Calculated properties

| formula | case | method | remark | result |
|---|---|---|---|---|
| isolated slab with 6 metal-atom layers built from bulk P21/c Hf0.5Zr0.5O2 in the (001) orientation | plane-by-plane Hf/Zr ordering, uncovered surfaces | one-shot HSE06 on r2SCAN+rVV10 orbitals and geometries | not checked against measurements | surface formation energy (mean of both faces) 1.54 J/m²; energy difference E − Em (m: bulk monoclinic P21/c phase) 427.2 meV per cation; relative energy of the parent bulk polymorph, referenced to bulk monoclinic P21/c 0.1 meV per cation |
| slab model of the orthorhombic Pca21 HfO2 (101) surface (free-standing, 8 cation layers) | polarization axis c, +3% applied biaxial strain, 1 OH⁻ bound to the positively poled surface and as many H⁺ to the negatively poled one per 39 Å² cell | one-shot HSE06 on r2SCAN+rVV10 orbitals and geometries | not checked against measurements | surface formation energy (mean of both faces, relative to the equally strained crystal and free H2O at 0 K) 1.20 J/m²; energy relative to the bulk monoclinic (P21/c) phase without strain and free H2O at 0 K 495.7 meV per cation; total energy of the uncleaved crystal at matching strain relative to that of undeformed monoclinic bulk (space group P21/c) 133.7 meV per cation; energy of reaction of the pristine film with H2O, per charge pair formed on its faces (negative if exothermic) -2.460 eV |
| free-standing (001) slab of tetragonal (P42/nmc) ZrO2 with 6 cation layers | reference cell for hkl: 3.6 × 3.6 × 5.2 Å, adsorbate loading per face: 2 HCl per 26 Å² | r2SCAN+rVV10 | not checked against measurements | surface formation energy (mean of both faces, relative to the crystal and free HCl at 0 K) -0.19 J/m²; energy measured from the monoclinic (P21/c) bulk and a reservoir of free HCl at 0 K 10.2 meV per cation; relative energy of the parent bulk polymorph, referenced to bulk monoclinic P21/c 60.9 meV per cation; binding energy per adsorbed HCl relative to the pristine film (negative for favorable binding) -1.482 eV |